First-principles data

Calculations on PtSc6Se5 (space group C2/m, no. 12) with r2SCAN yield a formation energy of -1.75 eV/atom.

With r2SCAN, we obtain for Li4FeN2 (lithium nitridoferrate(II)) (space group P-1, no. 2) a shear modulus G of 25.6 GPa, a Young's modulus (Y) of 65.7 GPa, a Poisson's ratio of 0.28, a crystal density of 2.21 g/cc, a bulk modulus of 48.8 GPa and a universal elastic anisotropy (AU) of 1.9.